Calculated properties

(210) Zn₂SiO₄-III surface (Pnma) by r²SCAN → valence band maximum below the vacuum level 7.30 eV
trigonal Tl₂VO₄ (P3̄m1) by r2SCAN+U → shear elastic modulus 22 GPa, E-modulus 58 GPa
trigonal InGeTe₃ (P3̄1m) by AMSET without the carriers' screening of phonons (r2SCAN's bands fitted to HSE06's, with spin-orbit coupling) → AMSET-calculated hole mobility μ_h at 600 K 57 cm² V⁻¹ s⁻¹, AMSET power factor S²σ at optimal hole doping at 600 K 15.0 μW/(cm K²), AMSET thermopower at 600 K for 10¹⁹ cm⁻³ hole doping 300 μV K⁻¹, peak p-type ZT at 600 K with an assumed lattice thermal conductivity 0.47, second-best-axis μ_p at 600 K computed with AMSET 79 cm² V⁻¹ s⁻¹, intrinsic hole–polar-phonon scattering rate at 600 K 79.2 per ps
rhombohedral ordered InGe₀.₅Si₀.₅Se (R3m) by HSE06+D3 → E_f -0.37 eV per atom
Rb2Cu2SeS (P-6m2) by r2SCAN+rVV10 → E_f -0.79 eV per atom
tetragonal CoCuAl₃ (P4/nmm) by r²SCAN → max. atomic moment 0.58 μB, saturation magnetization 0.00 T, magnitude of the spin polarisation of the Fermi-level density of states 0.00 %, ferromagnetic stabilization energy relative to the lowest competing magnetic order -6 meV per magnetic atom
(110) cubic CaIn₂S₄ surface (Fd3̄m) by r²SCAN → E_surf 0.44 J m⁻²
orthorhombic CsSnBi (Pnma) by HSE → calculated band gap 1.57 eV